Formula & Functional & Remark & Result \\
\hline
interstitial S inside the layer in free-standing monolayer MoS2 (2H) under 4% biaxial tension & HSE06 & the same atoms are lower as another defect; not checked against measurements & neutral formation energy referenced to α-S 4.54 eV; neutral-state formation energy at the Mo-rich chemical potential limit 5.93 eV; neutral-state formation energy at the S-rich chemical potential limit 4.54 eV \\
single O-for-Se substitution in a freestanding 2H-WSe$_2$ monolayer strained in plane to ε$_{xx}$ = ε$_{yy}$ = −2% & rev-vdW-DF2 & a lower bound, as the guest's own compounds aren't counted; not checked against measurements & formation energy in charge state 0, W-rich conditions, with O in equilibrium with O$_2$ gas -2.88 eV; formation energy in charge state 0, Se-rich conditions, with O in equilibrium with O$_2$ gas -2.16 eV \\
W_Mo in free-standing monolayer 2H-MoSe$_2$ & r²SCAN+rVV10 & a lower bound, as the guest's own compounds aren't counted; not checked against measurements & formation energy of the neutral defect under Mo-rich conditions, with μ_W referenced to bcc W 0.41 eV; formation energy of the neutral defect under Se-rich conditions, with μ_W referenced to bcc W -1.64 eV \\
Os on W's site in free-standing monolayer 2H-WS2 & rev-vdW-DF2 & not checked against measurements & ΔH$_f$(q = 0) vs hcp Os and bcc W 3.28 eV \\
Cl on Se's site in free-standing monolayer InSe & rev-vdW-DF2 & depends on the cell's size; not checked against measurements & neutral defect formation energy referenced to Cl$_2$ gas and solid Se 0.03 eV \\
isolated copper adatom on an unsupported 2H-MoTe$_2$ monolayer & rev-vdW-DF2 & the same atoms are lower as another defect; not checked against measurements & E^f[D^0] with fcc Cu as the Cu reservoir 2.24 eV \\
vacancy of N in free-standing monolayer h-BN & HSE06 & not checked against measurements & ΔH$_f$(q = 0) vs N$_2$ gas 8.00 eV; neutral-state formation energy at the B-rich chemical potential limit 5.33 eV; neutral-state formation energy at the N-rich chemical potential limit 8.00 eV \\